First-principles data

1. trigonal Pu2ThO6 (space group P-3m1): DFT (r2SCAN) sizes of spin moments (with spin-orbit coupling, Pu) 3.56 μB, net spin moment (with spin-orbit coupling) 7.69 μB per formula unit
2. orthorhombic InMnSr2Te5 (space group Cmc21): r2SCAN+rVV10 net moment 0.45 μB/atom
3. trigonal Co2TlCs3Br8 (space group P-3m1): r2SCAN+U+rVV10 energy of formation -1.30 eV/atom
4. tetragonal Bi2LaO4At (space group P4/mmm): DFT (r2SCAN) mean Bader charge (La) 2.19 e, mean Bader charge (Bi) 1.80 e, mean Bader charge (O) -1.30 e, mean Bader charge (At) -0.58 e
5. FrLiCdSe2 (space group I-4m2): r2SCAN+rVV10 hole mass (in the ab plane) 1.6 m_e, hole mass (along c) 1.1 m_e
6. monoclinic NpCe2Na3N6 (space group C2/m): r2SCAN + SOC valence spin splitting 0.00 meV, valence spin splitting coefficient α 0.00 eV Å, conduction spin splitting 0.00 meV, conduction spin splitting coefficient α 0.00 eV Å
7. monoclinic La6GeAs3S2 (space group C2/m): r2SCAN+rVV10 states at the Fermi level 0.22 per eV per atom
8. monoclinic C6H10Br2N2 (space group P21/c): r2SCAN+rVV10 mean Bader charge (C) 0.09 e, mean Bader charge (H) 0.33 e, mean Bader charge (N) -1.19 e, mean Bader charge (Br) -0.73 e